Simulation summary

Task: estimate the r²SCAN+rVV10 result for an As atom (bonded to 3 Co of the surface) of reacted AsH3 (split into As (on Co) and 3 × H (on Co)) on clean Co(0001) (areal coverage of 1.19 per square nanometer) (remark: other products may be lower).
Answer: shortest As(adsorbate)–Co(surface) bond length 2.27 angstrom, longest adsorbate–surface As–Co bond 2.43 angstrom and height above the topmost non-hydrogen atom of the adsorbate-free surface 1.8 angstrom